First-principles data

DFT-PBEsol run on MgCdSeS in Pmm2, -2.25% biaxial strain in the (001) plane, other dimensions held finished: lowest Γ-point phonon frequency excluding acoustic modes (imaginary reported as negative) = 39.24 cm^-1
DFT-PBEsol run on AlInSc2N4 in P4mm, #99 finished: lowest Γ-point phonon frequency excluding acoustic modes (imaginary reported as negative) = -95.57 cm^-1
DFT (r2SCAN) run on Pb3HgS3Se in R3m, #160 finished: lowest Γ-point phonon frequency excluding acoustic modes (imaginary reported as negative) = 15.47 cm^-1
MACE-MPA-0 (machine-learned potential) run on ZnLaGe2Si in I4mm, #107 finished: lowest Γ-point phonon frequency excluding acoustic modes (imaginary reported as negative) = 49.12 cm^-1
DFT-PBEsol run on AlCu in Pm-3m, #221, biaxially strained by +2.4% in the (001) plane, cell otherwise fixed finished: lowest Γ-point phonon frequency excluding acoustic modes (imaginary reported as negative) = 223.9 cm^-1
DFT (r2SCAN) run on ZnSn2PbS4 in Cm, #8 finished: lowest Γ-point phonon frequency excluding acoustic modes (imaginary reported as negative) = 44.74 cm^-1, one-third of the trace of the high-frequency dielectric tensor = 8.887, long-wavelength index of refraction (isotropic average) = 2.981
GFN1-xTB (tight binding) run on Si2Ge3C in Imm2, #44, under +0.75% shear between [010] and [100] finished: lowest Γ-point phonon frequency excluding acoustic modes (imaginary reported as negative) = 72.92 cm^-1
DFT (LDA) run on Rh2BaO6 in P-31m, #162 finished: lowest Γ-point phonon frequency excluding acoustic modes (imaginary reported as negative) = 85.59 cm^-1
DFT-PBEsol run on ordered HgS0.4Se0.6 in R3m, #160 finished: lowest Γ-point phonon frequency excluding acoustic modes (imaginary reported as negative) = 17.36 cm^-1, lattice contribution to the thermal conductivity normal to the c axis at 300 K = 0.890 W/(m K)
DFT-PBEsol run on SnCa3Sr3S8 in R-3m, #166 finished: lowest Γ-point phonon frequency excluding acoustic modes (imaginary reported as negative) = 71.14 cm^-1
optB88-vdW run on PtSr2H4 in I4/mmm, #139, biaxially strained by +2% in the (001) plane, cell otherwise fixed finished: lowest Γ-point phonon frequency excluding acoustic modes (imaginary reported as negative) = 77.81 cm^-1
DFT (r2SCAN) run on Nb2ZnC in P63/mmc, +2% biaxial strain in the (10-10) plane, other dimensions held finished: lowest Γ-point phonon frequency excluding acoustic modes (imaginary reported as negative) = 63.69 cm^-1
PET-OMat-S (machine-learned potential) run on full-Heusler Co2MnSi, -0.5% (001) biaxial strain finished: lowest Γ-point phonon frequency excluding acoustic modes (imaginary reported as negative) = 238.9 cm^-1
PET-OMAD-S (machine-learned potential) run on SnTi2Ca2SiO10 in C2, #5, +2.25% (010) biaxial strain finished: lowest Γ-point phonon frequency excluding acoustic modes (imaginary reported as negative) = -192.7 cm^-1
DFT (LDA) run on stannite Cu2ZnGeSe4 in I-42m, -2.4% uniaxial strain along [100] finished: lowest Γ-point phonon frequency excluding acoustic modes (imaginary reported as negative) = 61.33 cm^-1
hybrid DFT (HSE06) run on hexagonal CdTe, +1% (11-20) biaxial strain finished: lowest Γ-point phonon frequency excluding acoustic modes (imaginary reported as negative) = 31.21 cm^-1